{"formula": "α-cristobalite SiO2(101) with 4.9 single silanols per nm²", "case": "band of the torsion of SeH bonded to Hf (one mode per cell) at the reacting site after the step O-HfCl3* + H2Se → O-HfCl2(SeH)* + HCl (earlier: HfCl4 binds at O-H and loses Cl as HCl), 1.6 nm² cell", "xc": "PBEsol", "remark": "not checked against measurements; the product may have lower forms; less sure, as it couples to atoms that were held", "per-cell infrared absorption intensity for light polarized normal to the surface [km/mol]": 0.1}
{"formula": "rutile (TiO2)", "case": "Mg_Ti–Ga_Ti pair, charge state -3", "xc": "r²SCAN", "remark": "such values missed their lab check, which had only other elements", "average change in titanium 2p binding energy from its perfect-crystal value for 2 atoms 3.1 Å from the defect center (initial-state approximation) [eV]": -0.39, "initial-state Ti 2p core-level binding-energy shift relative to the perfect crystal (single atom 4.4 Å from the defect center, lower value of the 2 inequivalent sites at that distance) [eV]": -0.24, "initial-state ΔEB(Ti 2p) w.r.t. perfect crystal (one atom at r = 4.4 Å from defect center, higher-valued of 2 site types at this r) [eV]": -0.04}
{"formula": "an adlayer of MoCp on Si-terminated Mo5Si3(110)", "case": "1.01 nm² cell", "xc": "optB88-vdW//rev-vdW-DF2", "remark": "not checked against measurements", "mean energy of formation per adsorbate from Mo(s), CH4(g) and H2(g) at 1.0 per nm² [eV]": 4.22, "mean energy of formation per adsorbate from Mo(s), CH4(g) and H2(g) at 2.0 per nm² [eV]": 4.29, "mean energy of formation per adsorbate from Mo(s), CH4(g) and H2(g) at 3.0 per nm² [eV]": 4.42, "mean energy of formation per adsorbate from Mo(s), CH4(g) and H2(g) at 4.0 per nm² [eV]": 4.84}
{"formula": "amorphous In-Ga-Zn-O (In:Ga:Zn = 2:3:1)", "case": "O atom (bonded to 1 In, 2 Ga and 1 Zn; 3.39 Å from the defect) at an O vacancy holding one H (charge +1; as H on metal; the missing O was bonded to 1 In, 1 Ga and 1 Zn; nearest metals In at 1.7 Å, Zn at 2.1 Å, Ga at 2.4 Å, In at 3.2 Å and In at 3.4 Å)", "xc": "r²SCAN", "remark": "such values missed their lab check; a learned potential made the glass; includes a lasting rearrangement of the glass", "¹⁷O QCC (C_Q) [MHz]": 3.22, "quadrupolar asymmetry parameter ηQ": 0.76}